Simulation summary

When the orthorhombic Zr3N4 (201) surface in Cmmm is calculated with DFT (r2SCAN), the NH3 adsorption energy ΔE_ads in the molecular state from r2SCAN is -1.20 eV.
When tetragonal TaNbC2 in P4/nmm is calculated with DFT (r2SCAN), the net magnetic moment μ is 0.00 μB/atom.
When orthorhombic Na2GeSe3 in Cmc21 is calculated with r²SCAN+rVV10, the lowest hole effective mass in any crystal direction is 0.78 mₑ, the hole effective mass in the heaviest direction is 1.96 mₑ, the absolute VBM offset between spin channels is 0.00 eV and the energy separation to the next band at the valence band maximum is 0.01 eV.
We ran DFT (r2SCAN) on the monoclinic CoNiB2 (110) surface in P21/m (spin polarization neglected) and found that its vacuum work function is 5.22 eV.
We ran r²SCAN+rVV10 on the tetragonal InAlBi2 (101) surface in I-42d and found that its surface formation energy is 0.57 J m-2.
We ran DFT (r2SCAN) on orthorhombic ScSi in Cmcm and found that its ΔE_f is -0.83 eV per atom.
When tetragonal MgPtMoO6 in P-421m is calculated with DFT (r2SCAN), the net magnetic moment μ is 0.00 μB/atom.
We ran r²SCAN+rVV10 on the (100) surface of RbCdBrCl2 in P4/mbm and found that its surface formation energy is 0.30 J m-2.
When monoclinic Ni2TiSi2O8 in P21/c is calculated with r²SCAN+U, the largest atom-resolved magnetic moment is 1.70 Bohr magnetons, the μ_0M_s is 0.00 T and the magnetic energy difference ΔE = E_other − E_FM (lowest-energy other order) is -5 meV per magnetic atom.
We ran DFT (r2SCAN) on monoclinic Li2LuSiN3 in C2/m and found that its ρ_calc is 5.57 g/cm3, its energy relative to the most stable decomposition products is 180 meV atom⁻¹ and its E_coh per atom is 5.00 eV per atom.
When triclinic K12Zn5GeS12 in P1 is calculated with derived from HSE06, and from the study of self-trapping (r²SCAN, with the carrier's self-interaction removed), with any spin-orbit correction, the calculated separation of the self-trapped hole level from the CBM (any SOC correction included in the gap) is 0.71 eV.
We ran r²SCAN+rVV10 on tetragonal Sc4SnSe3 in I4/mmm and found that its volume is 21.5 Å^3/atom.
We ran DFT (r2SCAN) on Ca10(CO3)(PO4)6 in P1 and found that its net magnetic moment μ is 0.00 μB/atom.
When a dilute Er solute in ErMo15C8 in Cm is calculated with DFT (r2SCAN), the dissolution energy of the dopant is -0.47 eV, the dopant solution energy at the solubility limit is 0.79 eV and the dopant relaxation volume is 7.2 Å3.
When NaTlF4 in P4/mmm is calculated with r²SCAN+rVV10, the net magnetic moment μ is 0.00 μB/atom.
We ran DFT (r2SCAN) on ScIn3(PO4)4 in P-4m2 and found that its volume is 10.9 Å^3/atom.